DFT (r2SCAN) run on Ti3CdC2 (P63/mmc) finished: bulk modulus B_0 = 148 GPa